Computed values

Within rev-vdW-DF2, the reaction Ru(Me-amd)(CO)* → Ru(CO)* + Me-amd* on Ru(0001) precovered with 9.8 O per nm² (1.02 nm² cell, Me-amd: N,N'-dimethylacetamidinate) (remark: this method missed its lab check on clean surfaces' barriers; DFT didn't follow the whole path; it binds differently on the clean surface) is found to have an E_TS(covered) − E_TS(clean), both relative to the gas phase of 2.11 eV.
A C atom (bonded to H, 2 C and Hf; one of 10 alike) of intact adsorbed HfCp2Cl2 on bare Mo(110) (coverage 0.89 per nm²) was studied in RPBE ΔSCF on r2SCAN+rVV10 geometries (remark: its lab check passed, but had no case like this; at best metastable, as a reacted form is lower; a charge-transfer final state, so the main line may lie higher), where its BE(C 1s) relative to the Fermi edge with single-line experimental calibration equals 285.09 eV.
NH3 adsorbed on a full inhibitor layer of acetic acid (bound by AcOH → C2H3O2* + ½ H2; 7.4 per nm²) on clean W(110) (1.48 nm² cell) was studied in transition-state theory on optB88-vdW//r2SCAN+rVV10 (remark: r2SCAN+rVV10 missed its lab check on layers' densities and losses), where its Arrhenius E_a for molecular desorption at 250 °C equals 0.09 eV, its decadic logarithm of the molecular desorption rate constant in s⁻¹ at 150 °C equals 12.3, its decadic logarithm of the molecular desorption rate constant in s⁻¹ at 250 °C equals 12.5, its decadic logarithm of the molecular desorption rate constant in s⁻¹ at 350 °C equals 12.6 and its decadic logarithm of the molecular desorption rate constant in s⁻¹ at 450 °C equals 12.7.
Within r2SCAN-D4//ωB97X-D3(BJ), the gas-phase dissociation AlF3(OMe2) → AlF3 + Me2O (remark: not checked against measurements) is found to have a BDE at 0 K of 1.54 eV.
Within PBE0-D3(BJ)//ωB97X-D3(BJ), the gas-phase dissociative electron attachment e⁻ + HfCp(OMe)3 → Hf(OMe)3 + Cp⁻ (remark: not checked against measurements) is found to have a thermochemical reaction threshold ΔE(0 K) of 2.32 eV.
Within rev-vdW-DF2//r2SCAN+rVV10, the etch step F2(g) → F (on a further Si and a further Si) + F (on a further Si), with the surface's Si-Si parted (the first reaction of F2 near the Ge-Si back bond of (*Si)GeF3; once the site has reacted with 2 F2; Ge in place of the reacting Si atom) on Si(100)-(2×1) slab fully F-capped at the dimers, one F per dimer atom (1.18 nm² cell) (remark: r2SCAN+rVV10 missed its lab check on barriers; another bond may react more easily; the saddle may be that of another motion) is found to have a barrier height measured from the adsorbed state of 0.06 eV, a transition state energy with respect to the separated reactants of -0.04 eV, an energy barrier for the back reaction of 5.38 eV and a largest cumulative energy rise between any state and a later one on the reaction pathway of 0.06 eV.
Within r2SCAN+rVV10, O_Te in zinc telluride (ZnTe) is found to have a Bader charge on O for defect charge state q = 0 of -1.25 e, a Bader charge on O for defect charge state q = -1 of -1.27 e and a Bader charge on O for defect charge state q = -2 of -1.27 e.
C_O in zinc oxide (ZnO) (charge -1, Cs symmetry) was studied in r²SCAN, where its ⟨d(C–Zn)⟩ over 4 Zn neighbors of the defect C equals 1.949 angstrom and its total magnetic moment (spin contribution) equals 1 Bohr magnetons.
ZrO2, antipolar o-phase (Pbca), Sn on 6.25% of cation sites, 3.12% of O sites vacant and uncompensated (stress-free, one quasi-random Zr30Sn2O62 cell) was studied in r2SCAN+rVV10, where its average QTAIM atomic charge of Sn equals 1.46 e, its average QTAIM atomic charge of Zr equals 2.68 e and its average QTAIM atomic charge of O equals -1.34 e.
Within r2SCAN+rVV10, the reaction [C4H12NSi]* + Mo(PhEt)2 → [C4H12NSi]Mo(PhEt)* + PhEt (Mo(PhEt)2 = bis(ethylbenzene)molybdenum) at a full inhibitor layer of bis(dimethylamino)dimethylsilane (bound by SiMe2(NMe2)2 + H* → SiC4H12N* + C2H7N; 1.8 per nm²), less one molecule per cell, on amorphous Al2O3 surface with an OH density of 7.2 nm⁻² (1.11 nm² cell) (remark: not checked against measurements; one patch of a glass that a learned potential made; the slab has a lower form) is found to have a ΔE, separated reactants → separated products of 1.68 eV.
Si(CH3)3(OC(CH3)(CHC(CH3)(O))) adsorbed on Ni(111) was studied in optB88-vdW//rev-vdW-DF2 (remark: the same calculation in rev-vdW-DF2 missed its lab check on binding energies), where its harmonic-oscillator adsorption free energy at 10 Pa, 200 °C equals -0.38 eV, its harmonic-oscillator adsorption free energy at 10 Pa, 300 °C equals -0.04 eV and its harmonic-oscillator adsorption free energy at 10 Pa, 400 °C equals 0.30 eV.
a single Rh adatom at an A step (with a square microfacet), with Si in every second site of its edge, of Rh(111) was studied in transition-state theory on RPBE with PBEsol's prefactor (remark: the same calculation in r2SCAN+rVV10 missed its lab check on barriers; the adatom is metastable, as it's lower once it enters or rearranges the surface; the added element's arrangement is assumed), where its step-down hop rate per path at 25 °C equals 1300 s⁻¹, its step-down hop rate per path at 100 °C equals 100000 s⁻¹, its step-down hop rate per path at 250 °C equals 1.4e+07 s⁻¹ and its step-down hop rate per path at 400 °C equals 2.2e+08 s⁻¹.